PdCuAl2 (space group P-3m1) by PBEsol → volume 15.7 Å³ per atom
Al5As4Sb (space group R3m) by PBEsol → volume 24.8 Å³ per atom
wurtzite BeTe (space group P63mc), -1.2% biaxial strain in the (0001) plane by SevenNet-l3i5 (machine-learned potential) → volume 22.5 Å³ per atom
FePd (space group P-6m2) by MACE-MPA-0 (machine-learned potential) (remark: without LO-TO splitting) → highest zone-center phonon 227 cm⁻¹
Cd2Hf3Ca3C2 (space group P-4m2), biaxially strained by -1.5% in the (001) plane by CHGNet 0.3.0 (machine-learned potential) → volume 20.9 Å³ per atom
CuPt-ordered GaInSb2, under 4 GPa by B3LYP → computed smallest direct gap 0.712 eV; vs measured: Ga0.5In0.5Sb (alloy, F-43m) at ambient pressure: band gap = 0.34 eV
Cr2VO6 (space group Cmmm) by PBE → magnetic moment 0.56 μB per atom
ZrCoH3 (space group Cmcm) by rev-vdW-DF2 (remark: doubtful) → magnetic moment 0.09 μB per atom